Calculated properties

At the r2SCAN+rVV10 level, the reaction Si3H8(g) → SiH(SiH3)2* + H* (dissociative adsorption) at the two atoms of one dimer (bare Ge and bare Ge) on H/Ge(001)-(2×1), H-covered everywhere but the reaction site (2.56 nm² cell) shows a length of the new Si-Ge bond in the product of 2.39 Å and a length of the new H-Ge bond in the product of 1.54 Å.